formula; symmetry; system; theory; result
Hf3Si; Pm-3n, cubic; -; r2SCAN; "principal component of the electric field gradient at the hafnium site 24.1 ×10²¹ V/m²; electric field gradient asymmetry η at the hafnium nucleus 0.00; absolute value of the nuclear quadrupole coupling constant of hafnium 1965 MHz; Hf NQR frequency ν_NQR (highest line) 421 MHz; principal component of the electric field gradient at the silicon site 0.00 ×10²¹ V/m²"
AlGaNi2Y2; Pm, monoclinic; -; r2SCAN; "mean net atomic charge of Y from Bader analysis 1.57 e; mean net atomic charge of Ni from Bader analysis -1.60 e; mean net atomic charge of Ga from Bader analysis -0.56 e; mean net atomic charge of Al from Bader analysis 0.64 e"
SnAgSr; Imm2, orthorhombic; 119Sn Mössbauer spectrum; r2SCAN; "isomer shift at Sn nuclei (CaSnO3 or SnO2 standard) 1.91 mm/s; ΔE_Q(Sn) -1.45 mm/s; principal component of the electric field gradient at the tin site 17.4 ×10²¹ V/m²; electric field gradient asymmetry η at the tin nucleus 0.00"
NiInSn3; C2/m; -; r2SCAN; "L* (CIELAB colour) 88; a* coordinate in CIELAB color space 0.00; b* coordinate in CIELAB colour space 1; C* value in CIELAB color space 1"
AgEu; Pnma, orthorhombic; -; r2SCAN; heat of formation -0.30 eV per atom
Na5Cu3P4O16; P-1, triclinic; -; r2SCAN; D(E_F) 0.072 per eV per atom
Ga5Ni2Zr; I4/mmm, tetragonal; -; r2SCAN; ρ × λ (worst axis) 25.2 ×10⁻¹⁶ Ω m²
GdTe2; P4/nmm; -; r2SCAN+rVV10; "N_5d(E_F) of Gd in states/(eV·Gd atom) 0.097; N_4f(E_F) of Gd in states/(eV·Gd atom) 0.065; N_5s(E_F) of Te in states/(eV·Te atom) 0.011; N_5p(E_F) of Te in states/(eV·Te atom) 0.20"
KAs4O6At; P6/mmm, hexagonal; -; r2SCAN + spin-orbit coupling; bandgap (r2SCAN, SOC included) 2.52 eV
C14H14N2O6Sn; C2/c, monoclinic; -; r2SCAN+rVV10; "hole effective mass along b 17 m0; hole effective mass at 5° from the normal to the ab plane 34 m0"
CaY2Sc; R3m; -; r2SCAN; "reflectivity (450 nm) 54 %; reflectivity (550 nm) 56 %; reflectivity (633 nm) 57 %; reflectivity (650 nm) 57 %"
Bi2SrS4; R-3m, rhombohedral; -; HSE06; theoretical E_g 1.76 eV
C15H11Br2N3Zn; C2/c; -; r2SCAN+rVV10; average volume per atom 11.0 Å³/atom
W5Mo6Al; Immm; -; r2SCAN; average volume per atom 15.7 Å³/atom
Pt2PdCoLa6; R3, rhombohedral; -; r2SCAN; "L* (CIELAB colour) 78; a* coordinate in CIELAB color space 1; b* coordinate in CIELAB colour space 2; C* value in CIELAB color space 2"
VCrS3; P21/m, monoclinic; -; r2SCAN; ΔE to next VB (same spin) 0.39 eV
C2H4LiO5P; P21/c, monoclinic; -; r2SCAN+rVV10; "number of 1s electrons per hydrogen atom in filled states 0.5; mean energy of the filled hydrogen 1s states measured from the valence band edge -5.47 eV; number of 2p electrons per carbon atom in filled states 2.5; mean energy of the filled carbon 2p states measured from the valence band edge -4.39 eV; number of 3p electrons per phosphorus atom in filled states 1.3; mean energy of the filled phosphorus 3p states measured from the valence band edge -4.92 eV"
CuGeIrS4; Imma, orthorhombic; -; r2SCAN shifted to the HSE06 gap; "refractive index in the long-wavelength limit 3.26; ε_∞ 10.6; refractive index at 589 nm 3.75; birefringence Δn at long wavelengths 0.128; birefringence Δn at 589 nm 0.289; direct absorption edge (α = 1 μm⁻¹) 1.58 eV"
Au6InGa; P4/mmm; -; r2SCAN; "mean Bader atomic volume of gold 19.0 Å^3; mean Bader atomic volume of indium 15.4 Å^3; mean Bader atomic volume of gallium 13.2 Å^3"
BiRhAs; P21/c, monoclinic; -; r2SCAN; "imaginary part of the interband dielectric function at 0.5 eV 21; imaginary part of the interband dielectric function at 0.75 eV 23; imaginary part of the interband dielectric function at 1 eV 24; imaginary part of the interband dielectric function at 1.25 eV 25; imaginary part of the interband dielectric function at 1.5 eV 23; imaginary part of the interband dielectric function at 2 eV 27"
MgNiGe; I4/mmm; -; r2SCAN; "imaginary part of the interband dielectric function at 0.5 eV 59; imaginary part of the interband dielectric function at 0.75 eV 26; imaginary part of the interband dielectric function at 1 eV 20; imaginary part of the interband dielectric function at 1.25 eV 17; imaginary part of the interband dielectric function at 1.5 eV 19; imaginary part of the interband dielectric function at 2 eV 13"
C6H3N3O9; P21; -; HSE06; theoretical E_g 3.32 eV
Bi3RbO4Br2; Amm2, orthorhombic; -; r2SCAN shifted to the HSE06 gap; "real part of the refractive index for E ∥ a at 589 nm 2.30; refractive index along the b axis at 589 nm 2.31; refractive index along the c axis at 589 nm 2.14"
VAgCaO4; Pnma, orthorhombic; -; r2SCAN + spin-orbit coupling; "SOC-induced valence-band spin splitting 0.00 meV; valence-band spin-splitting coefficient α 0.00 eV Å; conduction-band spin splitting 0.00 meV; conduction band spin splitting parameter α_c 0.00 eV Å"